Ba₄PdRe₂O₁₂ in C2/m, monoclinic
functional: r2SCAN meta-GGA
formation energy per atom: -2.4 eV atom⁻¹

Sc3Ge7 in Cmmm
functional: r2SCAN meta-GGA
nearest-neighbour Ge–Ge distance: 2.54 Å
NN Sc–Ge separation: 2.74 Å

Y₂CoIrZn in Imm2, orthorhombic
functional: r2SCAN meta-GGA
single-crystal elastic constant C44: 25.7 GPa
single-crystal elastic constant C55: 46.4 GPa
single-crystal elastic constant C66: 37.6 GPa

BaMnFeF7 in Cc
functional: r2SCAN+U
largest sphere-integrated spin magnetic moment: 4.20 μ_B
energy change from the most favourable altermagnetic order to the most favourable competing order: -2.0 meV per magnetic atom

NaNpI₄ in C2/m, monoclinic
functional: r2SCAN+rVV10
electron band mass: 12.00 m_e

EuAg₂SiS₄ in I222, orthorhombic
functional: r2SCAN shifted to the HSE06 gap
RI at 589 nm (along a): 2.65
refractive index at 589 nm for light polarized along b: 2.66
refractive index n in the crystallographic c direction at λ = 589 nm: 2.53

ScPd2 in C2/m
functional: r2SCAN meta-GGA
wavelength of the reflectance dip: 420 nm
reflectance at the dip: 46 %

Sc₂RhPd in P4/mmm, tetragonal
functional: r2SCAN meta-GGA
imaginary part of the interband dielectric function at 3 eV: 5.5
imaginary part of the interband dielectric function at 5 eV: 13

CrS₆F₂ in C2/m, monoclinic
functional: r2SCAN+rVV10
a-axis hole effective mass: 0.73 m_e
effective mass of holes in the b direction: 5.7 m_e

Mg₄PtBi in C2/c, monoclinic
functional: r2SCAN meta-GGA
bismuth electric field gradient (V_zz): 22.3 ×10²¹ V/m²
asymmetry parameter η of the Bi EFG tensor: 0.97
Bi quadrupolar coupling constant C_Q (absolute value): 228 MHz
highest pure quadrupole resonance frequency of bismuth: 34.8 MHz

Y₂WIr₃ in P6₃/mmc, hexagonal
functional: r2SCAN meta-GGA
yttrium electric field gradient (V_zz): 3.25 ×10²¹ V/m²
asymmetry parameter η of the Y EFG tensor: 0.00
tungsten electric field gradient (V_zz): -27.8 ×10²¹ V/m²
asymmetry parameter η of the W EFG tensor: 0.00

Tl5AgI4Br2 in Amm2
functional: r2SCAN+rVV10
Bader partial charge averaged over Tl sites: 0.63 e
Bader partial charge averaged over Ag sites: 0.32 e
Bader partial charge averaged over I sites: -0.53 e
Bader partial charge averaged over Br sites: -0.68 e